{"formula": "MgSnPBi", "sg": "I212121", "xc": "TPSS", "ΔHf [eV per atom]": -0.1}
{"formula": "Ti3MoAl2", "sg": "Cmmm, orthorhombic", "case": "(100) in-plane biaxial strain of -1.5%", "xc": "DFT (r2SCAN)", "longest Mo–X distance (X = first-shell neighbor) [Å]": 2.722, "lattice strain perpendicular to the (100) planes [%]": 0.917}
{"formula": "ZnCdSe4", "sg": "P21/c, monoclinic", "case": "applied [001]–[010] shear of +4.5%", "xc": "hybrid DFT (HSE06)", "computed minimum vertical band gap [eV]": 1.814, "strain energy [meV atom⁻¹]": 4.468, "τ_shear [GPa]": 1.396}
{"formula": "Nb3Ru", "sg": "Cmcm", "case": "+3% biaxial strain in the (001) plane, other dimensions held", "xc": "DFT (PBEsol)", "density of electronic states g(E) within roughly 0.2 eV on either side of the Fermi level [states/eV per atom]": 0.626, "strain energy [meV atom⁻¹]": 39.89, "average in-plane stress (tensile positive) [GPa]": 12.82}
{"formula": "Ag3Cu7", "sg": "C2/m, monoclinic", "xc": "DFT (r2SCAN)", "density of electronic states g(E) within roughly 0.2 eV on either side of the Fermi level [states/eV per atom]": 0.269}
{"formula": "Hg5ZnS4TeSe", "sg": "Pm", "case": "at 2 GPa", "xc": "DFT (r2SCAN)", "longest Se–X distance (X = first-shell neighbor) [Å]": 2.668, "change in cell volume [%]": -3.320}
{"formula": "NbRu2Fe", "sg": "P4/mmm", "xc": "RPA@PBEsol", "remark": "doubtful: it includes the strain energy of another functional's geometry", "ΔHf [eV per atom]": -0.1}
{"formula": "K2PdH6", "sg": "Fm-3m, cubic", "xc": "hybrid DFT (HSE06)", "computed minimum vertical band gap [eV]": 4.590, "G_Hill [GPa]": 9.14, "Young's modulus E in the Hill approximation [GPa]": 23.04, "c11 [GPa]": 28.13, "c12 [GPa]": 10.01, "c44 [GPa]": 9.19}
{"formula": "Hf4Pd", "sg": "I4/mmm, tetragonal", "xc": "MACE-MPA-0 (machine-learned potential)", "G_Hill [GPa]": 43.06, "Young's modulus E in the Hill approximation [GPa]": 115.6, "Poisson's ratio (Voigt–Reuss–Hill average)": 0.343, "longitudinal wave speed cL in a polycrystal [km/s]": 3.688, "transverse sound velocity vt of the polycrystalline aggregate [km/s]": 1.805, "Debye temperature (elastic) [K]": 220.1}
{"formula": "CrGa2As2", "sg": "Ibam, orthorhombic", "xc": "DFT (PBEsol)", "density [g/cm^3]": 6.669, "mean nearest-neighbor separation [Å]": 2.497, "a [Å]": 5.589, "lattice parameter b [Å]": 11.01, "c lattice constant [Å]": 5.526, "average As-site bond length (8 nearest neighbors) [Å]": 2.703}
{"formula": "Pb3CdS2Se2", "sg": "R3m, rhombohedral", "case": "(11-20) in-plane biaxial strain of -1.5%", "xc": "vdW-DF-cx", "remark": "doubtful", "me* [m_0]": 0.16}
{"formula": "Na2Lu2SbCl5", "sg": "I4/mmm, tetragonal", "case": "under an applied pressure of 1 GPa", "xc": "rev-vdW-DF2", "computed minimum vertical band gap [eV]": 0.187}
{"formula": "Sc4PbAsTe2", "sg": "P2/m, monoclinic", "xc": "DFT (r2SCAN)", "density [g/cm^3]": 6.057, "mean nearest-neighbor separation [Å]": 2.839, "a [Å]": 7.127, "lattice parameter b [Å]": 4.090, "c lattice constant [Å]": 7.142, "β angle of the conventional unit cell [°]": 109.2}
{"formula": "HfTi2SnS8", "sg": "P3m1", "xc": "rVV10", "me* [m_0]": 1.09}
{"formula": "Rh6Pt", "sg": "C2/m", "case": "+0.8% uniaxial strain along [010]", "xc": "DFT (r2SCAN)", "density of electronic states g(E) within roughly 0.2 eV on either side of the Fermi level [states/eV per atom]": 1.354, "strain energy [meV atom⁻¹]": 0.860, "uniaxial stress (tension positive) [GPa]": 2.415}
{"formula": "RbRuO3", "sg": "P21/c, monoclinic", "case": "lattice parameters set to KRuO3 values", "xc": "hybrid DFT (HSE06)", "remark": "doubtful", "magnetic moment [μB/atom]": 0.2}
{"formula": "LaY2Co4Ga2", "sg": "C2/m", "case": "+1.5% uniaxial strain along [001]", "xc": "GAM", "magnetic moment [μB/atom]": 0.5}
{"formula": "Ti2NbMo3", "sg": "R-3m, rhombohedral", "xc": "PET-MAD-S 1.6 (machine-learned potential)", "remark": "without LO-TO splitting", "highest Γ-point phonon frequency [cm⁻¹]": 376}
{"formula": "Mn2FePd6", "sg": "Fmmm, orthorhombic", "case": "applied [100]–[010] shear of +4.5%", "xc": "DFT (PBEsol)", "remark": "not the ground state", "computed electronic band gap [eV]": 0.0}
{"formula": "Cu3AsS4", "sg": "Fmm2", "xc": "DFT (PBEsol)", "remark": "doubtful: it relaxed to a cell whose proportions differ from the given one's by over 8%", "density of electronic states g(E) within roughly 0.4 eV on either side of the Fermi level [states/eV per atom]": 0.258}
{"formula": "CaCdPH", "sg": "R-3m, rhombohedral", "case": "lattice parameters set to CaZnPH values", "xc": "DFT (r2SCAN)", "c33 [GPa]": 110.8, "c44 [GPa]": 54.27, "Poisson's ratio (Voigt–Reuss–Hill average)": 0.278, "longitudinal wave speed cL in a polycrystal [km/s]": 5.796, "transverse sound velocity vt of the polycrystalline aggregate [km/s]": 3.212, "Debye temperature (elastic) [K]": 417.4}
{"formula": "MnZrF6", "sg": "R-3", "xc": "hybrid DFT (HSE06)", "remark": "doubtful", "mh* (harmonic average over directions) [m_0]": 1.643, "maximum site-projected spin moment [μ_B]": 4.667}
{"formula": "Cu2CdSnTe4", "sg": "I-42m, tetragonal", "case": "under uniaxial strain of +3% in the [100] direction", "xc": "SOGGA", "strain energy [meV atom⁻¹]": 2.746, "uniaxial stress (tension positive) [GPa]": 1.051}
{"formula": "HfZr3Si2Ge2", "sg": "Pm, monoclinic", "xc": "DFT (r2SCAN)", "average Zr-site bond length (7 nearest neighbors) [Å]": 2.802}